DFT results

[DFT-r2SCAN] cubic zinc dioxide [Pa-3, cubic], point defect Pd_{Zn}, site fraction 1/16: substitution energy = 2.81 eV
[SevenNet-0 (machine-learned potential)] hexagonal In3Rh2Hf3 [P-62m, hexagonal], point defect Fe_{Rh}, site fraction 1/6: substitution energy = 1.10 eV
[SG4] tetragonal SnIn2Zr5 [I4/mcm, tetragonal], point defect Ge_{In}, site fraction 1/8 (remark: doubtful: it includes the strain energy of another functional's geometry): substitution energy = -1.72 eV
[DFT (LDA)] cubic ZrScBa2O6 [Fm-3m, cubic], point defect Hf_{Zr}, site fraction 1/4 (remark: doubtful: it includes the strain energy of another functional's geometry): substitution energy = -0.50 eV
[DFT-r2SCAN] monoclinic ZrHf2ScN4 [P2/m, monoclinic], point defect S_{N} (next to 3 Hf, 1 Sc and 2 Zr), site fraction 1/16 (remark: doubtful): substitution energy = 2.60 eV
[optPBE-vdW] trigonal Cd7MgSSe7 [P3m1, trigonal], point defect Zn_{Cd} (site 6 of 7), site fraction 1/21 (remark: doubtful: it includes the strain energy of another functional's geometry): substitution energy = -0.18 eV
[vdW-DF2] triclinic CuK6Si2O8 [P-1, triclinic], point defect F_{O} (site 4 of 4), site fraction 1/16 (remark: doubtful: it includes the strain energy of another functional's geometry): substitution energy = -0.85 eV
[OFR2] ZrTi5C6 [C2/m], N substituting for C (site 1 of 2), 1 in 18 (remark: doubtful: it includes the strain energy of another functional's geometry): substitution energy = -2.21 eV
[DFT-r2SCAN] orthorhombic Ca3SiO [Imma, orthorhombic], point defect Ta_{Ca} (10-fold site), site fraction 1/18: substitution energy = 3.72 eV
[DFT-PBEsol] D019 Ir3Mo, point defect Si_{Ir}, site fraction 1/18: substitution energy = 0.40 eV
[DFT-HSE06] CsMg2Cd2As3 [Pmmm], In substituting for Cd, 1 in 8 (remark: doubtful: it includes the strain energy of another functional's geometry): substitution energy = 0.82 eV
[DFT-PBEsol] AgNCO [R-3], Ga substituting for Ag, 1 in 6: substitution energy = 0.18 eV
[DFT-HSE06] orthorhombic tantalum(V) oxide [Cmmm, orthorhombic], point defect Ir_{Ta}, site fraction 1/8 (remark: doubtful: it includes the strain energy of another functional's geometry): substitution energy = 9.14 eV
[DFT-r2SCAN] L21 Co2MnGe, point defect Fe_{Ge}, site fraction 1/8: substitution energy = 0.40 eV
[DFT-r2SCAN] orthorhombic calcium titanium trioxide, point defect In_{Ca}, site fraction 1/8: substitution energy = 5.04 eV
[DFT-HSE06] Sr2ZnAl3 [Cm], Ba substituting for Sr (site 2 of 2), 1 in 8: substitution energy = 0.12 eV